DFT results

| compound | system | functional | remark | result |
|---|---|---|---|---|
| gaseous pyrazole⁺ | doublet, cation of: pyrazole | ωB97X-D3(BJ) | - | min. signed Hirshfeld charge on one CH unit 0.20 e; highest Hirshfeld charge on any CH group 0.30 e; q_Hirshfeld of the N atom not bonded to H -0.03 e; net Hirshfeld charge on the NH fragment 0.29 e; lowest CH group spin population (Hirshfeld) -0.03; highest Hirshfeld spin density on any one CH group 0.49 |
| gaseous benzotriazole⁻ | doublet, anion of: benzotriazole | ωB97X-D3(BJ) | more diffuse functions might bind the anion more; the ion is at best metastable | min. signed Hirshfeld charge on one CH unit -0.15 e; highest Hirshfeld charge on any CH group -0.10 e; least positive Hirshfeld partial charge on a single carbon atom bearing no hydrogen -0.04 e; highest Hirshfeld net atomic charge on one carbon with no bonded hydrogen neighbours -0.02 e; net Hirshfeld charge on the NH fragment 0.04 e; least positive Hirshfeld partial charge on a single nitrogen atom bearing no hydrogen -0.24 e |